Calculated properties

Q: What does HSE06 (partly with r²SCAN force constants) + T-matrix and Boltzmann transport give for a Mo-for-Ga substitution (MoGa) in gallium(III) phosphide (GaP) (q = +1, 2 unpaired spins, without phonon-carrier scattering) (remark: the same calculation in r2SCAN missed its lab check on dopants that give free carriers; the defect's scattering is probably a little low; leaves out scattering by the defect's spin or reorientation; from a small supercell, whose images affect the defect strongly)?
A: The kL (300 K, defect conc. 1e17 cm⁻³) is 114 W/mK, the κph (T = 300 K, n_def = 1 × 10¹⁸ cm⁻³) is 113 W/mK, the phononic thermal conductivity at 300 K with 1 × 10¹⁹ defects per cubic centimetre is 103 W/mK, the phonon thermal conductivity at 300 K and a defect density of 1 × 10²⁰ cm⁻³ is 65.2 W/mK and the κ_lat(300 K) at a defect concentration of 1×10²¹ cm⁻³ is 26.8 W/mK.

Task: estimate the PBEsol (partly with r²SCAN force constants) + T-matrix and Boltzmann transport result for Au on C's site in 4H-SiC (P63mc) (4H polytype, hexagonal (h) C site, charge +3, no free-carrier scattering, 1e20 defects/cm³) (remark: the same calculation in r2SCAN missed its lab check on dopants that give free carriers; the defect's scattering is probably a little low; from a small supercell, whose images affect the defect strongly).
Answer: phonon thermal conductivity normal to the c-axis at 300 K 127 W/mK and c-axis lattice thermal conductivity κL at 300 K 116 W/mK

Task: estimate the PBEsol (partly with r²SCAN force constants) + T-matrix and Boltzmann transport result for Ga on B's site in zinc-blende BP (F-43m) (neutral) (remark: the same calculation in r2SCAN missed its lab check).
Answer: kL (300 K, defect conc. 1e17 cm⁻³) 490 W/mK, κph (T = 300 K, n_def = 1 × 10¹⁸ cm⁻³) 457 W/mK, phononic thermal conductivity at 300 K with 1 × 10¹⁹ defects per cubic centimetre 340 W/mK, phonon thermal conductivity at 300 K and a defect density of 1 × 10²⁰ cm⁻³ 168 W/mK and κ_lat(300 K) at a defect concentration of 1×10²¹ cm⁻³ 58.0 W/mK

Q: What does HSE06 (partly with r²SCAN force constants) + T-matrix and Boltzmann transport give for an O interstitial defect (O_i) in gallium(III) arsenide (GaAs) (1×10²⁰ cm⁻³ of defects in the -2 charge state, neglecting phonon-carrier scattering) (remark: the same calculation in r2SCAN missed its lab check on dopants that give free carriers; the defect's scattering is probably a little low)?
A: The κ_lat at 300 K with defect-induced IFC changes alone (defect mass set to zero) is 24.6 W/mK.

Q: What does HSE06 (partly with r²SCAN force constants) + T-matrix and Boltzmann transport give for a Ca-for-Si substitution (CaSi) in zinc-blende Ge0.5Si0.5 (1×10²⁰ cm⁻³ of off-center calcium in the -2 charge state, ordered host model, no scattering by free electrons or holes) (remark: the same calculation in r2SCAN missed its lab check on dopants that give free carriers; from a small supercell, whose images affect the defect strongly; the real, disordered material conducts heat much less well)?
A: The lattice thermal conductivity at 300 K with defect scattering from the mass difference only is 128 W/mK and the κL (300 K, defect IFC perturbation only) is 35.4 W/mK.

Q: What does PBEsol (partly with r²SCAN force constants) + T-matrix and Boltzmann transport give for F on O's site in beta-Ga2O3 (C2/m) (threefold (two octahedral Ga neighbors) O site, charge +1, no free-carrier scattering, 1e20 defects/cm³, averaged over directions) (remark: the same calculation in r2SCAN missed its lab check on dopants that give free carriers)?
A: The lattice thermal conductivity at 300 K with defect scattering from the mass difference only is 17.0 W/mK.

Q: What does HSE06 (partly with r²SCAN force constants) + T-matrix and Boltzmann transport give for a Ta-for-Zn substitution (TaZn) in zinc(II) oxide (ZnO) (charge state +3, free-carrier scattering neglected, directionally averaged) (remark: the same calculation in r2SCAN missed its lab check on dopants that give free carriers; the defect's scattering is probably a little low)?
A: The kL (300 K, defect conc. 1e17 cm⁻³) is 53.9 W/mK, the κph (T = 300 K, n_def = 1 × 10¹⁸ cm⁻³) is 52.2 W/mK, the phononic thermal conductivity at 300 K with 1 × 10¹⁹ defects per cubic centimetre is 43.2 W/mK, the phonon thermal conductivity at 300 K and a defect density of 1 × 10²⁰ cm⁻³ is 22.5 W/mK and the κ_lat(300 K) at a defect concentration of 1×10²¹ cm⁻³ is 7.80 W/mK.

Q: What does HSE06 (partly with r²SCAN force constants) + T-matrix and Boltzmann transport give for a La-for-Mg substitution (LaMg) in magnesia (MgO) (1×10²⁰ cm⁻³ of defects in the +1 charge state, neglecting phonon-carrier scattering) (remark: the same calculation in r2SCAN missed its lab check on dopants that give free carriers; the defect's scattering is probably a little low)?
A: The lattice thermal conductivity at 300 K with a boundary scattering length of 20 nm is 14.9 W/mK, the lattice thermal conductivity at 300 K with a boundary scattering length of 100 nm is 21.6 W/mK and the lattice thermal conductivity at 300 K with a boundary scattering length of 1000 nm is 27.7 W/mK.